Simulation summary

Within rev-vdW-DF2, the band of the C-C stretch of CH3 bonded to C (mixed with the rock of CH3 bonded to C; the higher in wavenumber of 2 such; one mode per cell) at the reacting site after the step O-HfCl3* + iPrOH → O-HfCl2(OiPr)* + HCl (earlier: HfCl4 binds at O-H and loses Cl as HCl) on α-cristobalite SiO2(101) with 4.9 single silanols per nm² (1.6 nm² cell) (remark: not checked against measurements; the product may have lower forms) is found to have a surface-normal component of the infrared intensity per cell of 2.3 km/mol.